Task: estimate the r²SCAN+U result for FeAl2(PO4)3 in P1.
Answer: E above hull 15 meV atom⁻¹ and calculated density 2.44 g/cm^3